Formula & Space group & Method & Remark & Formation energy [eV per atom] \\
\hline
Ba$_4$SbTe$_2$I & P2 & DFT-HSE06 & - & -1.83 \\
TiMoHfO$_9$ & P4mm & r2SCAN+rVV10 & doubtful: it includes the strain energy of another functional's geometry & -1.96 \\
TaTiC & R3m & DFT-r2SCAN & - & -0.68 \\
Zr$_2$NiAsP & P6$_3$/mmc & MACE-MPA-0 (machine-learned potential) & - & -1.17 \\
Zr$_3$Ti$_3$Sn$_2$Ga & P$\bar{6}$2m & DFT-r2SCAN & - & -0.55 \\
Ni$_2$InBi & P4mm & DFT-PBEsol & - & 0.10 \\
SrNbAsO$_2$ & P4/mmm & RPA@r2SCAN & - & -1.92 \\
Ba2In2P2O & I4/mmm & MACE-MPA-0 (machine-learned potential) & - & -0.87 \\
Hf$_3$Si$_5$Ge & C2 & PET-MAD-S 1.6 (machine-learned potential) & - & -0.45 \\
YRh2AlGe & P4/nmm & DFT-HSE06 & doubtful: it includes the strain energy of another functional's geometry & -1.13 \\
BaLuCuS2Se & Cmcm & DFT-r2SCAN & - & -1.89 \\
Hf$_3$V$_2$Se$_9$Te & P3m1 & r2SCAN+rVV10 & - & -1.20 \\
2H-MoSSe & - & rev-vdW-DF2 & - & -0.62 \\
C$_7$H$_3$F$_2$N & P2$_1$/m & SevenNet-l3i5+D3(BJ) (machine-learned potential) & - & -0.24 \\
Co7GeSi6 & P4/mmm & BEEF-vdW & doubtful: it includes the strain energy of another functional's geometry & -0.32 \\
MgZn2Se3 & I-4m2 & DFT-r2SCAN & doubtful: it includes the strain energy of another functional's geometry & -1.04 \\